Calculated properties

ScBiSb₂Te₆ [Pm, #6] by PET-OMAD-S+D3(BJ) (machine-learned potential) -> GH 23.21 GPa, Young's modulus (Voigt–Reuss–Hill average) 59.13 GPa, Hill-averaged Poisson ratio 0.274
(010)-oriented Li₂CuO₂ surface [Immm, #71], 7.4 Å thick film by DFT (PBEsol) -> work function Φ 3.21 eV
MgZnSn₂O₆ [R3, #146] by DFT (PBEsol) -> unit-cell parameter a 5.293 Å, unit-cell parameter c 14.10 Å
Ta₃MoSe₅S₃, atomically thin sheet by DFT (r2SCAN) (remark: doubtful: it includes the strain energy of another functional's geometry) -> alloy formation energy referenced to the corresponding Mo₄Se₅S₃ and Ta₄Se₅S₃ sheets 4.551 meV atom⁻¹
Nb₆PbSn [Pm3̄, #200], neutral niobium-on-tin antisite, 32 atoms per supercell by DFT (PBE) -> density of states N(E) averaged over approximately EF ± 0.4 eV 0.985 states/eV per atom
Hf₂Si₃GeN₈ [Cm, #8] by DFT (PBEsol) -> average distance d_avg from Ge to the 3 nearest atoms 1.978 Å, average distance d_avg from Si to the 3 nearest atoms 1.828 Å
(010)-oriented Mg₄ZnO₅ surface [Immm, #71], 4.2 Å thick film by DFT (PBEsol) -> ⟨dNN⟩ 2.105 Å, geometric slab thickness excluding atomic radii 2.291 Å, separation of the closest pair of atoms 2.100 Å
MgSnO₃, (0001) slab, roughly 10 angstroms thick by revPBE+D3 -> calculated band-gap energy 3.00 eV
Cu₃AgBr₄ [P4̄3m, #215] by DFT (PBE) -> cell volume per atom 25.3 Å³/atom
Cd₃Zn₂S₅ [Cm, #8] by HSEsol -> calculated band-gap energy 2.21 eV
Pb₂HfSnO₆ [Pmm2, #25] by TPSS -> calculated band-gap energy 2.42 eV
(112̄0)-oriented Ga₂AsSb surface [P3m1, #156], 4.2 Å thick film by r2SCAN+D3(BJ)-ATM -> specific surface energy 0.53 J/m²
Hf₄SnGeSi₂O₁₆ [P4̄m2, #115] by SevenNet-l3i5 (machine-learned potential) -> K0 201 GPa
(112̄0)-oriented LiScS₂ surface [P6̄m2, #187], 4.3 Å thick film by DFT (PBEsol) -> ⟨dNN⟩ 2.455 Å, geometric slab thickness excluding atomic radii 2.978 Å, separation of the closest pair of atoms 2.412 Å
CuSn₃O₄ [P4mm, #99] by DFT-LDA -> density of states N(E) averaged over approximately EF ± 0.4 eV 0.212 states/eV per atom
KAuF₄ [I4/mcm, #140], neutral fluorine monovacancy, 24 atoms per supercell by r2SCAN+rVV10 -> net magnetic moment of the simulation cell (spin only) 1 Bohr magnetons, largest local spin magnetic moment μ_spin 0.542 Bohr magnetons